Computed values

When amorphous Sn37Ga35In28 oxide is calculated with r²SCAN+rVV10 (remark: a learned potential made the glass), the electronic dielectric constant is 4.14 and the static dielectric constant is 15.1.

When amorphous HfO$_2$–Al$_2$O$_3$–Sc$_2$O$_3$–MgO (69 mol% HfO$_2$, 10.1 mol% Al$_2$O$_3$, 8.9 mol% Sc$_2$O$_3$, 11.9 mol% MgO) is calculated with DFT (r2SCAN) (remark: a learned potential made the glass), the static dielectric constant is 17.260.

We ran r²SCAN+rVV10 on amorphous Ga$_6$Ge$_{37}$As$_{26}$S$_{31}$ (at.%) (remark: a learned potential made the glass; this method failed its lab check; its conductivities tend to be low) and found that its Allen-Feldman thermal conductivity (600 K) is 0.256 W/(m K).

When a Ru-for-In substitution in amorphous O$_{60}$In$_{40}$ is calculated with hybrid DFT (HSE06) (remark: this method failed its lab check; a learned potential made the glass), the standard deviation over sites of the transition level above valence band (+3/+2) is 0.16 eV and the standard deviation over sites of the transition level above valence band (+2/+1) is 0.25 eV.

When a Nb-for-Y substitution in amorphous O$_{60}$Y$_{40}$ is calculated with hybrid DFT (HSE06) (remark: this method missed its lab check; a learned potential made the glass; only 3 of 6 sites gave a value), the standard deviation over sites of the vertical level above valence band (charge +1 to 0) is 0.28 eV.

When amorphous As$_{34}$Sb$_8$Te$_{58}$ (at.%) is calculated with r²SCAN+rVV10 (remark: a learned potential made the glass), the harmonic heat capacity (100 K) is 0.182 J/(g K), the harmonic heat capacity (150 K) is 0.204 J/(g K), the harmonic heat capacity (200 K) is 0.214 J/(g K), the harmonic heat capacity (250 K) is 0.219 J/(g K), the harmonic heat capacity (300 K) is 0.222 J/(g K) and the harmonic heat capacity (400 K) is 0.224 J/(g K).

We ran r²SCAN+rVV10 on amorphous Sb$_{22}$Te$_{59}$Se$_{19}$ (at.%) (remark: a learned potential made the glass) and found that its harmonic heat capacity (500 K) is 0.211 J/(g K) and its harmonic heat capacity (600 K) is 0.212 J/(g K).

We ran DFT (r2SCAN) on amorphous Zr66.7Fe16.6Ni16.6 (remark: a learned potential made the glass; this method failed its lab check) and found that its vibrational thermal conductivity at 300 K is 0.62 W/(m K).

We ran r²SCAN+rVV10 on amorphous SnO$_2$-SiO$_2$ (molar ratio 76:24) (remark: a learned potential made the glass; this method failed its lab check; its conductivities tend to be low) and found that its Allen-Feldman thermal conductivity at 300 K is 0.668 W/(m K) and its thermal diffusivity at 300 K is 0.297 mm²/s.

We ran hybrid DFT (HSE06) on a Cu interstitial in amorphous O$_{45.45}$Hf$_{18.18}$Si$_{18.18}$N$_{18.18}$ (remark: this method failed its lab check in oxides; a learned potential made the glass; the carrier often lies away from the defect) and found that its standard deviation over sites of the transition level above valence band (+3/+2) is 0.33 eV and its standard deviation over sites of the transition level above valence band (+3/+1) is 0.17 eV.

When interstitial H in amorphous Ta2O5 is calculated with hybrid DFT (HSE06) (remark: this method missed its lab check; a learned potential made the glass), the standard deviation over sites of the vertical level above valence band (charge -1 to 0) is 0.28 eV.

We ran r²SCAN+rVV10 on amorphous SiO$_2$–Al$_2$O$_3$–Na$_2$O–B$_2$O$_3$ (68.4 mol% SiO$_2$, 13.2 mol% Al$_2$O$_3$, 10.5 mol% Na$_2$O, 7.9 mol% B$_2$O$_3$) (remark: a learned potential made the glass) and found that its mean Born charge (Al) is 2.59 e, its mean Born charge (B) is 2.11 e, its mean Born charge (Na) is 1.10 e, its mean Born charge (O) is -1.60 e and its mean Born charge (Si) is 3.10 e.